Calculated properties

α-arsenic tritelluride, -4.5% [001] uniaxial strain, lateral dimensions fixed | HSE06+D3(BJ) | theoretical smallest direct gap: 0.692 eV | energy relative to the unstrained cell: 11.15 meV/atom | uniaxial stress, positive in tension: -3.074 GPa [lab value: unstrained As2Te3 (monoclinic, C2/m): band gap = 1.0 eV (0 K)]
Ca1 Cu2 Zn2 (space group I4/mmm) | r2SCAN | lattice constant a: 4.104 Å | lattice constant c: 10.26 Å | density: 5.724 g/cm³ | mean distance to the nearest neighbour: 2.566 Å
As1 Ga4 N1 P2 (space group Cm) | PBEsol (remark: without LO-TO splitting) | top optical phonon: 560 cm⁻¹
Zr5Ta (space group P-62m) | PET-OMat-S (machine-learned potential) (remark: without LO-TO splitting) | top optical phonon: 179 cm⁻¹
Ag3AuSe2 (space group R32), -2% uniaxial strain along [11-20] | r2SCAN | lowest optical phonon at the zone centre (negative if imaginary): 51.69 cm⁻¹
In3Ga2Tl2P7 (space group R3m) | r2SCAN | theoretical band gap: 0.33 eV
Mg2 Se1 Te3 Zn2 (space group P-4m2) | r2SCAN | volume: 29.5 Å³ per atom
Hf3 In1 N1 (space group Pm-3m) | PET-OMat-S (machine-learned potential) | lowest optical phonon at the zone centre (negative if imaginary): 99.19 cm⁻¹
TiSiC2 (space group P63mc), -3% biaxial strain in the (10-10) plane | HSE06 | theoretical band gap: 1.65 eV
LaSc2H3At6 (space group Cm), on the lattice of LaSc2F3At6 | rVV10 | lowest optical phonon at the zone centre (negative if imaginary): -68.90 cm⁻¹
CaScSe2 (space group P4/mmm), on the lattice of CaYSe2 | r2SCAN | mean distance to the nearest neighbour: 2.909 Å | mean distance from the Sc site to its 6 nearest neighbours: 2.911 Å
Ca1 Pb1 Zn1 (space group P6_3mc), at p = 0.5 GPa | LDA | volume: 22.6 Å³ per atom
Mg2Zn2S3Te (space group Amm2) | PET-OMat-S (machine-learned potential) (remark: without LO-TO splitting) | top optical phonon: 369 cm⁻¹
ordered Sn0.25Si0.75 (space group Pmma), -2% uniaxial strain parallel to [001] | HSE06 | density of states within about 0.2 eV of the Fermi level: 0.056 states/eV per atom
N2 P1 Se1 Ti4 (space group P-6m2) | PBEsol | volume: 12.3 Å³ per atom
MgCd2Te3 (space group Pm) | MACE-MPA-0 (machine-learned potential) | volume: 36.2 Å³ per atom
Ag1 Ni5 (space group P4/mmm) | PBEsol (remark: without LO-TO splitting) | top optical phonon: 288 cm⁻¹
Ca3 S8 Sn1 Sr3 (space group R-3m), -3% uniaxial strain parallel to [11-20] | PBEsol | lowest optical phonon at the zone centre (negative if imaginary): 67.96 cm⁻¹
Al2 Ga2 P3 Sb1 (space group P3m1) | PBEsol | shear modulus (Hill average): 38.04 GPa | Young's modulus (Hill average): 97.46 GPa | elastic constant C11: 127.1 GPa | elastic constant C12: 53.57 GPa | elastic constant C13: 37.81 GPa | elastic constant C33: 155.3 GPa
As1 Au2 P1 S8 (space group C2) | PBEsol | energy of formation: -0.04 eV per atom
S3 Se1 Te2 V3 (space group Cm), constrained to the Mo3S3SeTe2 lattice | TASK | largest spin moment on one atom: 1.319 μB
Mo1 Pt4 (space group I4/m) | r²SCAN+SOC | density of states within about 0.4 eV of the Fermi level: 0.813 states/eV per atom
orthorhombic copper germanium selenide, biaxial ε_∥ = -1%, (001) plane | r²SCAN+D3(BJ) | density of states within about 0.2 eV of the Fermi level: 0.118 states/eV per atom
Ga3 Ir1 Rh2 Sc3 (space group P-62m) | LDA (remark: doubtful: it includes the strain energy of another functional's geometry) | energy of formation: -0.86 eV per atom